Simulation summary

crystal, space group, method, remark, net moment [μB/atom]
LuTlSe2, "P6_3/mmc, #194", r²SCAN+rVV10, -, 0.0
YO2H, "P2_1/m, #11", r²SCAN+rVV10, -, 0.0
SmPtP, P-6m2, r²SCAN, 4f moments left out, 0.0
SnV4Te, "I4mm, #107", r²SCAN, -, 0.0
CoO2, "Ima2, #46", r²SCAN+U, -, 0.0
Pb3Lu, "Pmma, #51", r²SCAN, -, 0.0
FeSc5Ge2, "Cmcm, #63", PBEsol, -, 0.0
Mn4RbAsSe3, "Cm, #8", r²SCAN+rVV10, -, 0.0
YMoF6, Fm-3m, r²SCAN, -, 0.0
Heusler LiAg2In, Fm-3m, PBE, -, 0.0
AgTbBaTe3, "Cmcm, #63", r²SCAN, 4f moments left out, 0.0
CsGeCl3, "Pm, #6", HSEsol, -, 0.0
NaLa2RuO6, P21/c, PBE, -, 0.0
AuAgMgCa, "F-43m, #216", r²SCAN, -, 0.0
VRh3Ga2, P-3m1, PBE, -, 0.3
Cd2YKTe4, "P-3m1, #164", r²SCAN+rVV10, -, 0.0
Re4Hf9Si, "P6_3/mmc, #194", r²SCAN, -, 0.0
SrFe2Al9, P6/mmm, r²SCAN, -, 0.0
SnMn2Li3As, "P4mm, #99", r²SCAN, -, 0.0
AuRuSc2, "Fm-3m, #225", r²SCAN, -, 0.0
ordered Ta0.25Nb0.75, "Pm-3n, #223", r²SCAN, -, 0.0
NiAg3F6, "P2_1/c, #14", r²SCAN+U, -, 0.1
NbOsSb, F-43m, PBE, -, 0.0
ordered RbGa0.5Al0.5F3, "Fm-3m, #225", r²SCAN, -, 0.0
InCl, "P4/nmm, #129", r²SCAN+rVV10, -, 0.0
SnH4, "I-42m, #121", rev-vdW-DF2, -, 0.0
CdCa2Li, "Fm-3m, #225", r²SCAN, -, 0.0
CsNaHfF6, Amm2, HSE06, -, 0.0
VMnO4, "Cmmm, #65", r²SCAN+U, -, 0.7
PbCr2S4, P2/m, r²SCAN+rVV10, -, 0.9
Sc2Rh, I4/mcm, r²SCAN, -, 0.0
Cs2ThI3Cl3, R3m, r²SCAN, -, 0.0